First-principles data

Calculations on atomic H adsorbed on Ni/Si-terminated NiSi(010) (axes b < a < c) with r2SCAN+rVV10//rev-vdW-DF2 (remark: the same calculation in rev-vdW-DF2 missed its lab check) yield a formation energy referenced to gas-phase H$_{2}$ of -0.61 eV.
With r2SCAN+rVV10//rev-vdW-DF2, we obtain for Ti(N(CH3)2) adsorbed on Al-terminated γ-TiAl(110) (remark: the same calculation in rev-vdW-DF2 missed its lab check; the energy of spin polarization is rev-vdW-DF2's; the slab's lower magnetic state isn't used) an E$_{f}$ (vs. Ti(s), CH$_{4}$(g), NH$_{3}$(g), H$_{2}$(g)) of 1.05 eV.
With HISS, we obtain for fluorine substituting for oxygen in amorphous indium gallium zinc oxide (In:Ga:Zn = 1:4:1) (in place of O that was bonded to Zn at 1.96 and 1.98 Å, Ga at 2.02 Å and In at 2.17 Å, Fermi energy at the conduction band edge, with respect to ½F$_{2}$ and ½O$_{2}$) (remark: a learned potential made the glass; not checked against measurements; one site in one model) an E$_{form}$, charge state +1 of -0.17 eV and an E$_{form}$, charge state -1 of -0.47 eV.
Calculations on one F atom replacing one O atom in amorphous Ga-Zn oxide (Ga:Zn atomic ratio 1:5) (O site initially coordinated by four Zn (1.82, 2.05, 2.12, 2.18 Å), Fermi level at the CBM, chemical potentials from ½F$_{2}$ and ½O$_{2}$) with hybrid DFT (HSE06) (remark: a learned potential made the glass; not checked against measurements; one site in one model) yield an E$_{form}$, charge state +1 of -0.65 eV and an E$_{form}$, charge state -1 of -0.33 eV.